Within DFT (r2SCAN), cubic In₄Ni₄Sr₃ (space group I-43m, cubic) (temperature: 300) is found to have a r2SCAN BTE 4ph share of heat-carrying phonon scattering at room temperature of 6.5 %.
spinel CoO₄Rh₂ was studied in r2SCAN+DMFT at 600 K, paramagnetic, where its largest instantaneous local magnetic moment along one axis from DMFT equals 2.87 μ_B and its largest screened local moment along one axis from paramagnetic DMFT equals 2.84 μ_B.
Within GW (G₀W₀@r2SCAN), monoclinic O₁₀Se₃Y₂ (space group C2/c, monoclinic) is found to have a calculated electronic band gap of 6.26 eV.
Ti3Tc2Sn (space group P4/mmm) was studied in DFT (r2SCAN), where its theoretical density equals 7.87 g cm⁻³, its energy relative to the most stable decomposition products equals -2 meV/atom, its atomisation energy per atom equals 5.49 eV atom⁻¹ and its D(E_F) equals 0.29 per eV per atom.
Within r2SCAN+U, monoclinic Mn₂O₁₃P₄ (space group P2₁/c, monoclinic) is found to have an atomic volume of 12.3 Å^3/atom.
tetragonal Co₅Ga₂Mn (space group P4/mmm, tetragonal) was studied in r2SCAN with spin-orbit coupling, self-consistent, where its magnetic anisotropy energy density K calculated self-consistently with r²SCAN equals -0.429 MJ/m³ and its magnetocrystalline anisotropy energy per magnetic site in r2SCAN with self-consistent spin-orbit coupling equals -0.041 meV.
the tetragonal Ba₃O₆Y₂(001) surface (space group I4/mmm, tetragonal) was studied in DFT (r2SCAN), where its surface energy equals 0.67 J/m2.
Within DFT (r2SCAN), the hexagonal MnS(11-20) surface (space group P6₃/mmc, hexagonal) is found to have a surface energy of 0.63 J/m2.